{"formula": "tellurium pentoxide (Te2O5)", "sg": "P2_1, no. 4", "case": "mobile holes (h⁺)", "xc": "HSE06 + spin-orbit coupling", "highest power factor over relaxation time (300 K) [×10¹⁰ W/(m K² s)]": 11, "highest power factor over relaxation time (600 K) [×10¹⁰ W/(m K² s)]": 18, "highest power factor over relaxation time (900 K) [×10¹⁰ W/(m K² s)]": 22}